DFT results

InAl2Se3 (C2/m) was studied in rVV10, where its electron effective mass equals 0.24 m_e.

HfTiGaC (P-3m1) was studied in PET-OMAD-S (machine-learned potential), where its bulk modulus equals 134 GPa.

Within HSE06+D3(BJ), SnBrI3 (P21) (remark: doubtful) is found to have a hole mass (harmonic mean over directions) of 1.123 m_e.

ordered ZrPTe0.5Se0.5 (Imm2) was studied in BEEF-vdW, where its bulk modulus equals 97 GPa.

Hf2MoPt (Fm-3m) was studied in r2SCAN meta-GGA, where its density of states within about 0.2 eV of the Fermi level equals 0.319 states/eV per atom and its mean Fermi velocity equals 4.400 10⁵ m/s.

Within HSE06 hybrid DFT, RhPt2Zn (Cmmm) ((001)-plane biaxial strain: -3%) is found to have a theoretical band gap of 0.00 eV.

Co3Ge (Pm-3m) was studied in r2SCAN+SOC, where its magnetic moment equals 1.20 μB/atom.

PdAuZn (Cm) ((001)-plane biaxial strain: -2.25%) was studied in r2SCAN meta-GGA, where its lowest optical phonon at the zone centre (negative if imaginary) equals 76.54 cm⁻¹.